With DFT (PBE), we obtain for HfTaCN in R3m a density of states within about 0.4 eV of the Fermi energy of 0.283 states/eV per atom.
Calculations on BaPtP in P2₁3 with r2SCAN meta-GGA yield a density of states within about 0.4 eV of the Fermi energy of 0.381 states/eV per atom.